Calculated properties

Task: estimate the ωB97M-V//r2SCAN+rVV10 result for the reaction O-H* + Ru(EtCp)2 → O-Ru(EtCp)* + EtCpH (first ligand exchange) on hydroxylated monoclinic HfO2(-111), with 2.3 terminal OH and 2.3 bridging OH per nm² (1.31 nm² cell) (remark: r2SCAN+rVV10 missed its lab check on barriers; the reference surface relaxed to a lower form).
Answer: activation barrier from the adsorbed state 2.25 eV, apparent barrier referenced to separated reactants 1.12 eV, backward barrier from the adsorbed products 0.38 eV and energetic span of the reaction path, desorption included (largest rise from any state to a later one) 3.21 eV

Task: estimate the HSE06 on r2SCAN geometries result for a Ga atom (bonded to 5 O at 1.88 to 1.99 Å) in a-InGaZnO4 (cooling rate 270 K/ps) (defect-free, melt-quenched sample 4) (remark: such values missed their lab check; a learned potential made the glass).
Answer: quadrupole interaction constant C_Q of the ⁷¹Ga nucleus 9.5 MHz